DFT results

compound  symmetry  case  method  remark  surface formation energy [J/m2]
HfGeO4  Cmmm  (100) face, 13.1 Å film  DFT (PBE)  -  0.8
D023 Al3Zr  I4/mmm  (100) face, 4.0 Å film  r2SCAN meta-GGA  doubtful: it includes the strain energy of another functional's geometry  1.8
MnP-type PtSi  -  (010) face, 7.2 Å film  DFT (PBE)  -  1.6
SnPtTe4  Imma  (110) surface, 11.4 Å film  PET-MAD-S 1.6 (machine-learned potential)  -  0.3
Ag3Br2I  I4/mmm  (110) face, 11.6 Å film  PBE+D3  doubtful: it includes the strain energy of another functional's geometry  0.3
AlInPAs  P3m1  (11-20) face, 6.2 Å film  rev-vdW-DF2  doubtful: it includes the strain energy of another functional's geometry  0.7
Ge2N2O  Cmc21  (010) face, 11.6 Å film  DFT (PBE)  doubtful: it includes the strain energy of another functional's geometry  1.4
NbSiC2  P63mc  (10-10) surface, 13.8 Å film  SevenNet-l3i5 (machine-learned potential)  -  1.4
vanadium tungsten molybdenum silicide (VWMoSi6)  Fmm2  (100) face, 4.5 Å film  SevenNet-l3i5 (machine-learned potential)  -  1.3
KMgBi intermetallic  P4/nmm  (100) face, 12.2 Å film  DFT (PBEsol)  -  0.4
niobium titanium nitride (NbTiN2)  P3m1  (11-20) face, 8.0 Å film  PET-MAD-S 1.6 (machine-learned potential)  -  1.6
PdPtGeSi  P21/m  (010) face, 5.4 Å film  DFT (PBEsol)  -  1.5
Cs2HF  R-3m  (11-20) face, 6.5 Å film  DFT (PBEsol)  -  0.2
CdMnTe2  P3m1  (11-20) surface, 6.8 Å film  MACE-MPA-0 (machine-learned potential)  not the ground state  0.2
PtCu5 intermetallic  C2/m  (100) face, 20.9 Å film  MACE-MPA-0 (machine-learned potential)  -  1.4
ordered Sc0.5Al0.5N  Pmmn  (010) face, 4.4 Å film  DFT (PBEsol)  -  1.2